Calculated properties

Within Boltzmann transport at a constant relaxation time (r2SCAN's bands fitted to HSE06's, with spin-orbit coupling), BiGeTe3 (R-3) (temperature: 900, bands: hse06) is found to have a Seebeck coefficient S at 900 K and zero doping of -68 uV/K.
Within Boltzmann equation in PET-MAD, on a structure that the potential relaxed and DFT didn't, AlRu4TaTiSi (P4/mmm, #123) (temperature: 300) is found to have a proportion of lattice thermal conductivity due to interband phonon tunnelling at room temperature (Boltzmann transport, machine-learned interatomic potential) of 0.94 %, a τ_4ph⁻¹/τ_tot⁻¹ for heat-carrying phonons at room temperature (machine-learned potential, Boltzmann equation) of 4.6 %, a phonon mean free path at 50% cumulative lattice thermal conductivity at room temperature (BTE, machine-learning potential) of 36.7 nm, a lattice contribution to the a-axis thermal conductivity at room temperature (MLFF + BTE) of 20.36 W m-1 K-1, a lattice contribution to the thermal conductivity along b at room temperature (Boltzmann transport, ML interatomic potential) of 20.36 W m-1 K-1 and a κ_L along c at room temperature (MLIP-BTE) of 16.32 W m-1 K-1.
Within Ziman's formula (on r2SCAN's electron-phonon coupling, with PBEsol's spin-orbit correction), ReMo4Ta3 (P4/mmm, #123) (spin-orbit: if heavy) is found to have a phonon-limited TCR at room temperature (r2SCAN, including any SOC correction) of 0.376 % per K.
W2Hf3Si3B (P63/mcm, #193) was studied in DFT (r2SCAN), where its V/N equals 15 Å³/atom.
The (100) surface of AlGe3Sb (Pnma) was studied in r2SCAN+rVV10, where its surface energy per unit area equals 0.8 J m⁻².
the (110) MgCuAgGeTe4 surface (I-4, #82) was studied in r2SCAN+rVV10, where its surface energy per unit area equals 0.6 J m⁻².
the (210) RuMoGe surface (F-43m, #216) was studied in r2SCAN+rVV10, where its work function φ equals 4.5 eV.
the (111) Y2SrTe4 surface (P2/m, #10) was studied in r2SCAN+rVV10, where its surface energy per unit area equals 0.4 J m⁻².
In experiments on ScB2C2 (Pbam), the density is 3.35 g/cm³ (from unit cell). Within DFT (r2SCAN), ScB2C2 (P4/mbm, #127) is found to have a density of 3.32 g/cm³, a decomposition energy ΔE_d (compound minus competing phases) of 84 meV per atom, an atomisation energy per atom of 6.79 eV/atom and a density of states at the Fermi energy of 0.18 per eV per atom.
Mg2Y (Fd-3m, #227) was studied in DFT (r2SCAN), where its total magnetic moment per atom equals 0.0 μB/atom.
C15b Laves phase Ni4MgCa was studied in DFT (r2SCAN), where its rigidity modulus equals 56 GPa and its modulus of elasticity equals 145 GPa.
Within r2SCAN+rVV10, Cs4Te3Se2S (P1) is found to have a V/N of 39 Å³/atom.